Simulation summary

PBE predicts that B$_{2}$HfO$_{6}$Zn [No. 148] has a ΔH$_{f}$ of -2.50 eV atom⁻¹.